First-principles data

Calculations on LiAl3In2S4Se4 [P-4] with DFT-PBEsol yield a ΔE_mix vs. P-42m LiIn5S4Se4 and P-42m LiAl5S4Se4 of 4.045 meV atom⁻¹.